Computed values

We ran GGA-PBEsol on beta-strontium dibromide (Fm-3m) and found that its bulk modulus K is 32 GPa.
When cubic zirconium monoarsenide (Fm-3m) is calculated with LDA, the bulk modulus K is 136 GPa.
When zinc blende gallium monophosphide (F-43m) is calculated with PBE+D3, the bulk modulus K is 82 GPa. Experiment gives GaP (F-43m) a bulk modulus of 89.3 GPa.
When tetragonal Br1 Cs1 K1 N1 O8 (I-4m2) is calculated with SevenNet-0 (machine-learned potential), the bulk modulus K is 18 GPa.
We ran LDA on orthorhombic Hg4 Se3 Te1 (Pmm2) and found that its bulk modulus K is 54 GPa.
When Heusler MnFe2Si is calculated with PET-OMat-S (machine-learned potential) (remark: not the ground state), the bulk modulus K is 272 GPa.
We ran MACE-MPA-0 (machine-learned potential) on tetragonal lutetium yttrium aluminum oxide (LuYAl2O6) (P4/mmm) and found that its bulk modulus K is 197 GPa.
We ran r²SCAN on tetragonal germanium (I4/mmm) and found that its bulk modulus K is 65 GPa. Measurements on Ge (Fd-3m) find a bulk modulus of 75.8 GPa.
When hexagonal C1 Ge3 (P6_3mc) is calculated with GFN1-xTB (tight binding), the bulk modulus K is 93 GPa.
We ran PET-MAD-S 1.6 (machine-learned potential) on cubic Li-Hg compound LiHg (Pm-3m) (cell parameters taken from LiMg) and found that its bulk modulus K is 19 GPa.
When ZrTe2 (P-3m1) is calculated with r2SCAN+rVV10, the bulk modulus K is 27 GPa.
When trigonal Ge1 Se1 Sn2 Te2 (P-3m1) is calculated with BLYP, the bulk modulus K is 37 GPa.
We ran MACE-MPA-0 (machine-learned potential) on rhombohedral palladium cobalt silicide (PdCo3Si4) (R3) and found that its bulk modulus K is 223 GPa.
We ran GFN1-xTB (tight binding) on HfSi3C4 (P3m1) and found that its bulk modulus K is 163 GPa.
We ran TPSS on Sb (Pm-3m) and found that its bulk modulus K is 59 GPa. In the lab, Sb (R-3m) shows a bulk modulus of 38.3 GPa (298 K).
We ran MACE-MPA-0 (machine-learned potential) on tetragonal lead zirconate titanate 50/50 (P4/mmm) and found that its bulk modulus K is 166 GPa. Measurements on PbZr0.5Ti0.5O3 (alloy) find a bulk modulus of 76 GPa (ceramic, sample possibly porous).